| Formula | Symmetry | Case | Method | Result |
|---|---|---|---|---|
| cristobalite-like GeSe2 | I-42d | Pd_Ge | HSE06 | distance from the Pd atom to its nearest neighbour, Se (charge -2) 2.45 Å; displacement of the Pd atom from the lattice site (charge -2) 0.03 Å; distance from the Pd atom to its nearest neighbour, Se (charge -3) 2.44 Å; displacement of the Pd atom from the lattice site (charge -3) 0.63 Å |
| α-GeSe | Pnma | Pd on Ge's site | DD-RSH-CAM | distance from the Pd atom to its nearest neighbour, Se (charge 0) 2.47 Å; displacement of the Pd atom from the lattice site (charge 0) 1.43 Å; distance from the Pd atom to its nearest neighbour, Ge (charge -1) 2.52 Å; displacement of the Pd atom from the lattice site (charge -1) 1.42 Å; distance from the Pd atom to its nearest neighbour, Ge (charge -2) 2.52 Å; displacement of the Pd atom from the lattice site (charge -2) 1.19 Å |